Compound & Symmetry & System & Functional & Remark & Result \\
\hline
Cr$_3$Sn$_2$Se$_8$ & C2/m, No. 12 & - & r²SCAN & - & root-mean-square displacement of Cr along one axis at 0 K 0.044 Å; root-mean-square displacement of Sn along one axis at 0 K 0.040 Å; root-mean-square displacement of Se along one axis at 0 K 0.043 Å \\
Pd(SO$_4$)$_2$ & C2/m, No. 12 & at 600 K & r2SCAN+rVV10 & - & median group speed of heat-carrying modes in the direction of best heat conduction 2.7 km/s; median phonon lifetime (heat-carrying modes, κ$_{max}$ direction) 1.9 ps \\
ZnAl$_2$Se$_3$S & P1, No. 1 & - & r²SCAN & - & root mean square displacement (RMSD) of Zn along the crystallographic a axis at 298 K 0.109 Å; rms vibrational amplitude of Zn in the b direction at 298 K 0.108 Å; square root of the c-axis mean-square displacement (MSD) of Zn at 298 K 0.112 Å; root mean square displacement (RMSD) of Al along the crystallographic a axis at 298 K 0.098 Å; rms vibrational amplitude of Al in the b direction at 298 K 0.098 Å; square root of the c-axis mean-square displacement (MSD) of Al at 298 K 0.095 Å \\
NiAl(110)/ML Bi$_2$Se$_3$ junction & - & - & r2SCAN+rVV10 with HSE06 band edges & the sheet didn't stay whole; this method failed a lab check: a barrier's change between two contacts, against spectra & electron Schottky barrier -0.896 eV \\
Au$_2$(SeO$_3$)$_2$(SeO$_4$) & Cmc2$_1$, No. 36 & - & r2SCAN+rVV10 & - & zz component of the Au electric-field-gradient tensor in its principal axis system -3.78 ×10²¹ V/m²; η$_Q$(Au) 0.38; Au NQCC (absolute value) 50.0 MHz; highest Au NQR frequency 25.6 MHz \\
a-Al$_{0.7}$La$_{0.3}$O$_{1.5}$/InGaAs$_2$ & - & - & r²SCAN & a learned potential made the glass; this method failed its lab check & dielectric film density 4.082 g cm⁻³; ε$_∞$ of the gate dielectric 3.084 \\
RbKBiF$_6$ & P$\bar{3}$1c, No. 163 & - & r²SCAN & - & net magnetic moment μ 0.00 μB per atom \\
Zr$_3$Al$_4$C$_6$ & R$\bar{3}$m, No. 166 & electron transport & HSE06+SOC & - & thermopower S with 1e+18 carriers/cm³ at 300 K -2 μV/K; thermopower S with 1e+19 carriers/cm³ at 300 K -2 μV/K \\
monoclinic HfO2 & P21/c & W on Hf's site next to interstitial O & r²SCAN & W_Hf–O_i(+2) is lower with its parts further apart & (4+/2+) defect level above the top of the valence band -0.17 eV \\
Y$_5$Co$_2$Ag & I4/mcm, No. 140 & - & r²SCAN & - & Weiss constant θ 109 K \\
Ti2MnPt9 & P4/mmm & - & r2SCAN+SOC & - & Mn orbital moment for magnetization along the a axis 0.027 Bohr magnetons; m$_{orb}$(Mn) for M ∥ c 0.030 Bohr magnetons \\
Hf$_5$Co$_2$Pt & I4/mcm, No. 140 & - & r²SCAN & - & zz component of the Pt electric-field-gradient tensor in its principal axis system 2.92 ×10²¹ V/m²; η$_Q$(Pt) 0.00 \\
cubic SrTiO$_3$(100) grown on tetragonal BiOCl(001) & - & - & r2SCAN+rVV10 with HSE06 band edges & this method missed its lab check & conduction band step from the substrate to the film 1.94 eV \\
Y$_4$Mg$_3$Ir & P4/mmm, No. 123 & - & r²SCAN & - & zz component of the Ir electric-field-gradient tensor in its principal axis system -7.46 ×10²¹ V/m²; η$_Q$(Ir) 0.00; Ir NQCC (absolute value) 147 MHz; highest Ir NQR frequency 73.6 MHz \\
NaHg2 & P6/mmm & - & r²SCAN & - & zz component of the Hg electric-field-gradient tensor in its principal axis system 14.8 ×10²¹ V/m²; η$_Q$(Hg) 0.00 \\
NiIrSe6 & P-1 & 193Ir Mössbauer spectrum & r²SCAN & - & Mössbauer quadrupole splitting of iridium 1.05 mm/s; zz component of the Ir electric-field-gradient tensor in its principal axis system 6.14 ×10²¹ V/m²; η$_Q$(Ir) 0.82 \\
8H-SiC & - & - & r²SCAN & - & Fröhlich polaron constant α of conduction electrons 0.351; electron-polaron binding energy E$_b$ 43 meV; electron polaron mass 0.46 m0; Fröhlich α (holes) 0.642; hole polaron stabilization energy 78 meV; polaron-renormalized hole effective mass 1.6 m0 \\
Mg$_3$Pd$_2$Au & P4/mmm, No. 123 & 197Au Mössbauer spectrum & r²SCAN & - & Mössbauer quadrupole splitting of gold -0.12 mm/s; zz component of the Au electric-field-gradient tensor in its principal axis system -1.14 ×10²¹ V/m²; η$_Q$(Au) 0.00 \\
As$_{13}$Te$_{66}$Se$_{21}$ glass & - & - & r²SCAN & - & ε(0) 21.323 \\
Eu$_3$InP$_3$ & Pnma, No. 62 & - & r2SCAN+U & - & Weiss constant θ 29 K \\
K$_2$HgSnSe$_4$ & I$\bar{4}$2m, No. 121 & - & r2SCAN+rVV10 & - & Hg NQCC (absolute value) 98.1 MHz; highest Hg NQR frequency 49.1 MHz \\
MnIn$_{12}$ & Im$\bar{3}$, No. 204 & - & r²SCAN & - & E$_{hull}$ 24 meV atom⁻¹ \\
Ba$_2$RhOF$_6$ & Cc, No. 9 & - & r2SCAN shifted to the HSE06 gap & - & direct optical absorption coefficient α at λ = 589 nm 41 per μm \\
millerite (NiS) & - & - & r2SCAN+SOC & - & MCA constant -0.10 MJ/m³; magnetocrystalline energy -0.018 meV per magnetic atom \\
LaFeIrGe$_2$ & I$\bar{4}$m2, No. 119 & 193Ir Mössbauer spectrum & r²SCAN & - & Mössbauer quadrupole splitting of iridium -0.09 mm/s; zz component of the Ir electric-field-gradient tensor in its principal axis system -0.54 ×10²¹ V/m²; η$_Q$(Ir) 0.44 \\
Fr$_2$CuF$_8$ & I4/mmm, No. 139 & - & r²SCAN & - & calculated min. direct gap 0.66 eV; bandgap calculated with spin–orbit coupling (SOC) 0.65 eV \\
Cs$_2$UO$_2$Br$_4$ & P2$_1$/c, No. 14 & at 300 K & r2SCAN+rVV10 & - & mode-heat-capacity-weighted average anharmonic linewidth as a percentage of frequency 4.8 \\
Ca2LaNbO6 & Pc & W on Nb's site, in the growth that favours it most & r2SCAN with HSE06 band edges & - & E$_{form}$ (E$_F$ at midgap) -0.80 eV \\
HfRh$_2$IrB & P4/mmm, No. 123 & - & r²SCAN & - & zz component of the Ir electric-field-gradient tensor in its principal axis system -17.6 ×10²¹ V/m²; η$_Q$(Ir) 0.00; Ir NQCC (absolute value) 348 MHz; highest Ir NQR frequency 174 MHz; zz component of the B electric-field-gradient tensor in its principal axis system -0.28 ×10²¹ V/m² \\
Rb$_2$Na$_2$BaF$_7$ & C2/m, No. 12 & - & r2SCAN shifted to the HSE06 gap & - & direct optical absorption coefficient α at λ = 589 nm 25 per μm \\
Hf2RuPt & Cmcm & - & r²SCAN & - & zz component of the Pt electric-field-gradient tensor in its principal axis system 28.5 ×10²¹ V/m²; η$_Q$(Pt) 0.16 \\
SrCaN4 & C2 & - & r²SCAN & - & root-mean-square displacement of Sr along one axis at 298 K 0.083 Å; root-mean-square displacement of Ca along one axis at 298 K 0.092 Å; root-mean-square displacement of N along one axis at 298 K 0.096 Å \\